When an In atom (bonded to 5 O and 1 H; to 6 O without the defect; 2.34 Å from the defect) at an O vacancy holding two H (charge +2; as one H on metal and a hydroxyl; the missing O was bonded to 4 In; nearest metals In at 1.9 Å, In at 2.2 Å, In at 2.3 Å, In at 2.5 Å and In at 3.7 Å) in amorphous In$_{2}$O$_{3}$ is calculated with DFT-r2SCAN (remark: such values missed their lab check, which had only other elements; a learned potential made the glass), the quadrupole coupling C_Q of ¹¹⁵In is 280 MHz and the field-gradient asymmetry η is 0.29.
When [NbO(C$_{2}$H$_{6}$O$_{7}$P$_{2}$)(OH)(H$_{2}$O)$_{2}$](aq) (distorted octahedral, singlet, ligand bound by 2 phosphoryl O, protonated at alcohol O and phosphoryl O ×2; ligand, in any protonation state: 1-hydroxyethane-1,1-diphosphonate) is calculated with B3LYP-D4/C-PCM with no outer waters, the shortest bond length from Nb to the ligand's phosphoryl O is 2.001 Å, the longest bond length from Nb to the ligand's phosphoryl O is 2.080 Å, the bond length from Nb to oxo is 1.723 Å, the bond length from Nb to hydroxide is 1.918 Å, the shortest bond length from Nb to water is 2.198 Å and the longest bond length from Nb to water is 2.402 Å.
When interstitial H in amorphous InGaZnO4 of low density (4.75 g/cm³) (charge -1, with H bonded to Ga at 1.54 Å, and 2.73 Å from the nearest O) is calculated with DFT-r2SCAN (remark: a learned potential made the glass; this method's wavenumbers just missed their lab check), the highest harmonic wavenumber of H is 2009 cm-1 and the Bader charge of H is -0.35 e.
When the reaction Cl* + H* → HCl(g) (recombinative desorption) at neighbouring atoms of two dimers in one row (Si-Cl and Si-H) on H-passivated Si(001)-2×1, except at the reaction site, with a single subsurface Ge atom just below that site (periodic surface cell, 2.36 nm²) is calculated with HSE06-D3(BJ)//r2SCAN+rVV10 (remark: not checked against measurements), the reaction energy (to the separated products) is 3.17 eV, the reaction energy (to the adsorbed products, before desorption) is 3.08 eV and the desorption energy of the gaseous product is 0.08 eV.
We ran DFT-HSE06 on the complex formed by substitutional Ga and substitutional In in c-silicon (global-minimum configuration found for each charge state) and found that its transition level above the valence band top at a hydrostatic volume change of -1.5% (0/-1) is 0.658 eV, its transition level above the valence band top at a hydrostatic volume change of +1.5% (0/-1) is 0.680 eV, its transition level above the valence band top at -2% biaxial strain in the (001) plane in the most favourable orientation (0/-1) is 0.593 eV, its transition level above the valence band top at +2% biaxial strain in the (001) plane in the most favourable orientation (0/-1) is 0.540 eV, its transition level above the valence band top at -1% strain under uniaxial stress along [110] in the most favourable orientation (0/-1) is 0.618 eV and its transition level above the valence band top at +1% strain under uniaxial stress along [110] in the most favourable orientation (0/-1) is 0.651 eV.
We ran r2SCAN-D4//ωB97X-D3(BJ) on electron-impact dissociative attachment of TiF$_{3}$(OH) gas forming TiF$_{2}$(OH) and F⁻ (remark: not checked against measurements) and found that its thermochemical threshold energy at 0 K is 2.74 eV.
We ran DFT-HSE06 on a vacancy of O next to a vacancy of O in β-Ga2O3 (C2/m) (on the O site with 3 Ga neighbours at a mean 1.91 Å and the O site with 3 Ga neighbours at a mean 1.87 Å, net spin 1 μB at charge +1 and 0 μB at charge 0, in a metastable form at charge 0) (remark: one charge is never the lowest (negative U); such values missed their lab check) and found that its relaxation energy (charge +1, from the geometry of charge 0) is 1.14 eV, its Huang Rhys factor (charge +1, from the geometry of charge 0) is 42, its effective phonon energy (charge +1, along the +1/0 configuration coordinate) is 22 meV, its relaxation energy (charge 0, from the geometry of charge +1) is 1.12 eV, its Huang Rhys factor (charge 0, from the geometry of charge +1) is 40 and its effective phonon energy (charge 0, along the +1/0 configuration coordinate) is 23 meV.
We ran DFT-r2SCAN on cubic titanium mononitride (TiN) (No. 225) (shear plane (110), shear direction [1-10], constant isotropic confining pressure 8 GPa, all other stresses relaxed, stress and strain zeroed after pressurization) (remark: past the first instability in r2SCAN) and found that its distance between the Ti-N neighbours that the load stretches most (at 14% shear strain) is 2.282 Å, its distance between the Ti-N neighbours that the load stretches most (at 17.5% shear strain) is 2.338 Å, its distance between the Ti-N neighbours that the load stretches most (at 21% shear strain) is 2.398 Å, its distance between the Ti-N neighbours that the load stretches most (at 24.5% shear strain) is 2.459 Å and its distance between the Ti-N neighbours that the load stretches most (at 28% shear strain) is 2.521 Å.
We ran rev-vdW-DF2 on the (10-11) surface plane of hexagonal pentatitanium trisilicide (Ti$_{5}$Si$_{3}$) (No. 193) (outer planes as cut: Ti/Si/Ti2/Si at depths of 0.0/0.1/0.7/1.2 Å) (remark: not checked against measurements) and found that its surface energy (at mid-range chemical potentials) is 2.46 J/m², its surface energy (Si-poor limit) is 2.43 J/m² and its surface energy (Si-rich limit) is 2.49 J/m².
When a pair of neutral Li and In atoms in vacuum (lowest potential curve found, separated-atom asymptote set to zero) is calculated with scalar-relativistic Hartree-Fock (remark: not checked against measurements), the interaction energy (2.4 Å apart) is -0.085 eV.
When gaseous SnCl(OH)2 (name: chlorodihydroxotin) is calculated with ωB97X-D3(BJ), the Sn-Cl distance is 2.346 Å, the Sn-O distance (center to ligand) is 1.956 Å, the smallest Cl-Sn-O angle is 108 degrees, the largest Cl-Sn-O angle is 109 degrees and the O-Sn-O angle is 102 degrees.
We ran r2SCAN ΔSCF on r2SCAN+rVV10 geometries on a Cl atom (bonded to Al; accepting an H bond from O) of intact adsorbed AlMe2Cl on amorphous HfO2 with 6.7 OH per nm² (coverage 0.84 per nm²) (remark: its lab check passed, but had no case like this; one small patch, and a learned potential made the glass) and found that its core-level Cl 2p3/2 binding energy (from the vacuum level of the adsorbate-free surface, calibrated to one measured line) is 203.16 eV.
When aqueous [Ca(NO3)(H2O)6]⁺ (distorted dodecahedral, singlet, ligand bound by 2 O; ligand, in any protonation state: nitrate) is calculated with B3LYP-D4/C-PCM with no outer waters, the highest harmonic wavenumber is 3850 cm-1.
We ran DFT (LDA) on polar orthorhombic (Pca21) ZrO2 with Er on 6.25% of the cation sites and compensating vacancies on 1.56% of the O sites ((001) film at -2% biaxial strain, one quasi-random Zr30Er2O63 cell, single domain, axis 1 the long one and 3 along the polarization as counted from fluorite) (remark: not checked against measurements; functionals disagree widely) and found that its piezoelectric constant d33,f of a clamped film (along its normal) is -2.63 pm/V.
When the etch step (*Ge)GeH3 + H(g) → *Ge• + GeH4(g) (H• breaking the last Ge-Ge back bond; once the site has reacted with 2 H2) on H-terminated Ge(111) (one H per surface Ge atom) (supercell cross-section 1.25 nm²) is calculated with RPBE//r2SCAN+rVV10 (remark: r2SCAN+rVV10 missed its lab check on barriers; no saddle was found; semilocal DFT tends to lower or remove radicals' barriers), the overall barrier (largest rise from any state to a later one, desorption included) is 0.00 eV.
We ran ωB97X-D3(BJ) on the gas-phase adduct of Rh(CH$_{2}$CHCH$_{2}$)(CO) with HI preceding oxidative addition to form RhH(CH$_{2}$CHCH$_{2}$)I(CO) (spin multiplicity 1) and found that its entropy at 298 K and 1 bar relative to the separated reactants is -137.4 J/(mol K) and its total Hirshfeld charge on the first reactant's atoms is -0.17 e.
We ran DFT-HSE06 on Rh on W's site in 2H-WSe2 (P63/mmc) (remark: a charge may not be stable) and found that its lowest stable charge is -2 e.
When a shorted capacitor of polar (Pca21) ZrO2 (001) between Ti-ended TiN(111) electrodes (6 cation planes thick, rock-salt TiN strained to fit the film, abrupt single-domain model, polarization counted from cubic fluorite) is calculated with RPBE on r2SCAN+rVV10 geometries (remark: the same calculation in HSE06 missed its lab check; the film is so thin that its interfaces distort its middle; a band edge may be pinned at the Fermi level), the electron barrier (interface that the polarization points away from) is 0.54 eV, the electron barrier (interface that the polarization points toward) is 0.30 eV, the hole barrier (interface that the polarization points away from) is 3.34 eV and the hole barrier (interface that the polarization points toward) is 3.59 eV.
When a •Si≡C_3 centre near the polar-face 4H-SiC/SiO$_{2}$ interface (0.8 Å into the 4H-SiC from interface 1, the Si face, (0001), of 4H-SiC against SiO2, total charge -1, reaction: Si-H + H in a bond of the channel → bare Si + H2) is calculated with DFT-r2SCAN (remark: one path at one site in one model; the bonds that change differ from those named; an end point may not be fully relaxed; the path dips below its end; the reactants have a lower arrangement; the same calculation in HSE06 missed its lab check), the reaction energy (final less initial state) is -0.75 eV.
We ran CCSD(T)//ωB97X-D3(BJ) on gaseous THF (name: tetrahydrofuran) and found that its vertical ionization energy is 9.64 eV and its adiabatic ionization energy is 9.40 eV.
We ran TASK on an O vacancy with added 2 H near the interface of amorphous Al2O3 on amorphous InGaZnO4 (6.6 Å into the amorphous InGaZnO4 from interface 2) (remark: one site in one model; the glass itself may hold the carrier; the passivant doesn't stay bonded at the defect; a nearby site is lower; a lower state of another sort isn't counted; includes a wider rearrangement of the stack; an unsure charge correction; the same calculation in HSE06 missed its lab check) and found that its transition level above valence band of amorphous InGaZnO4 (+4/+2) is 1.71 eV.
When gaseous IF (name: iodine monofluoride) is calculated with ωB97X-D3(BJ), the zero-point energy is 0.040 eV and the harmonic wavenumber is 643 cm-1.
When the reaction O-[C3H9Si]* + HfCp(OMe)3 → O-Hf(C5H5)(OMe)2* + [C3H9Si]OMe (HfCp(OMe)3 = (cyclopentadienyl)trimethoxohafnium) at a full inhibitor layer of (dimethylamino)trimethylsilane (bound by SiMe3(NMe2) + H* → SiC3H9* + C2H7N; 2.8 per nm²), less one molecule per cell, on amorphous SiO$_{2}$ surface bearing 4.1 OH groups per nm² (simulation cell cross-section 1.45 nm²) is calculated with r2SCAN+rVV10 (remark: not checked against measurements; an unconfirmed saddle; one patch of a glass that a learned potential made; the slab has a lower form), the transition-state energy (relative to the separated reactants) is 0.92 eV and the activation barrier (from the adsorbed state) is 1.68 eV.
When nickel-doped Hf$_{0.5}$Zr$_{0.5}$O$_{2}$ in the polar Pca2_1 phase, Ni on 6.25% of cation sites with compensating V_O on 3.12% of O sites (0 GPa, Hf$_{15}$Zr$_{15}$Ni$_{2}$O$_{62}$ quasirandom supercell, single configuration) is calculated with HSE06 on r2SCAN+rVV10 geometries (remark: not checked against measurements), the calculated band gap (counting any defect levels) is 4.52 eV.
When amorphous indium gallium zinc oxide (In:Ga:Zn = 2:1:2 in atomic ratio) with interstitial oxygen (site with a peroxide configuration at q = 0, O–Zn and O–In bonds of 2.00 and 2.14 Å on one O and 1.93 and 2.27 Å on the other, respectively) is calculated with DFT-HSE06 (remark: a learned potential made the glass; not checked against measurements, and a related check on crystals missed; a single hole may be bound too weakly; one site in one model), the transition level below conduction band (0/-1) is -0.09 eV, the transition level below conduction band (-1/-2) is 0.79 eV, the transition level above valence band (0/-1) is 2.41 eV and the transition level above valence band (-1/-2) is 1.52 eV.
When the gas-phase reaction Al(C2H5)2(acac) → AlH(C2H5)(acac) + C2H4 (acac: acetylacetonate) is calculated with PBE0-D3(BJ) (remark: the same calculation in ωB97M-V missed its lab check on main-group barriers), the activation enthalpy at 298 K (one step) is 217.6 kJ/mol and the activation entropy at 298 K and 1 bar (one step) is -7 J/(mol K).
We ran ωB97M-V/SMD//B3LYP-D4 on HF$_{2}$⁻-mediated Ge–Sn bond scission in the GeSn model cluster Ge(OH)$_{3}$-SnH$_{3}$ in water (plus 3 explicit H2O, etchant conc. 1 M, proceeding associatively) (remark: this method missed its lab check) and found that its Gibbs energy of the third intermediate relative to the separated reactants (with the bond broken and a new group on the center, 25 °C) is 86.4 kJ/mol, its Gibbs energy of the fourth transition state relative to the separated reactants (2 H transfers, 25 °C) is 95.8 kJ/mol and its Gibbs energy of the product complex relative to the separated reactants (25 °C) is -3.0 kJ/mol.
We ran RPBE ΔSCF on r2SCAN+rVV10 geometries on a surface Si atom (bonded to H, 2 Si and 4 Ti; level with the adsorbate-free surface's top heavy atom) beside reacted SiHMe3 (split into C3H9Si (on Si and Ti) and H (on Si and Ti)) on TiSi$_{2}$(001) (Strukturbericht C54, clean surface) (coverage 0.64 × 10¹⁴ cm⁻²) (remark: its lab check passed, but had no case like this; the thin slab distorts; the surface is metastable, as it has a lower form; other products may be lower) and found that its core-level Si 2p3/2 binding energy (from the Fermi level, calibrated to one measured line) is 99.54 eV and its core-level Si 2p3/2 binding-energy shift (relative to the substrate's own line) is 0.46 eV.
We ran r2SCAN+rVV10 on monoclinic P21/c ZrO$_{2}$ with 6.25% cation-site Lu doping and 1.56% of O sites vacant for charge compensation (Zr$_{30}$Lu$_{2}$O$_{63}$ SQS supercell, one configuration, matched to the polar phase's (111) plane at +2% biaxial strain, own lowest-energy orientation) and found that its mean Bader charge of Lu is 2.20 e, its mean Bader charge of Zr is 2.68 e and its mean Bader charge of O is -1.34 e.
When a Xe atom (no bond to the surface) of reacted XeF2 (split into Xe (with no bond to the surface), F (on P) and F (on In)) on clean InP(110) surface (coverage 0.68 × 10¹⁴ cm⁻²) is calculated with r2SCAN ΔSCF on r2SCAN+rVV10 geometries (remark: its lab check passed, but had no case like this; other products may be lower), the core-level Xe 3d5/2 binding energy (from the vacuum level of the adsorbate-free surface, calibrated to one measured line) is 675.34 eV.
When the gas-phase dissociative electron attachment e⁻ + CH2(SiCl3)2 → SiCl3CH2⁻ + SiCl3 (parent molecule: bis(trichlorosilyl)methane) is calculated with ωB97M-V//ωB97X-D3(BJ) (remark: not checked against measurements), the thermochemical threshold energy at 0 K is 1.84 eV.
We ran DFT-r2SCAN on the intrinsic stacking fault (ISF) on (111) in cubic iridium (Ir) (No. 225) and found that its fault energy is 437 mJ/m² and its fault energy before relaxation is 447 mJ/m².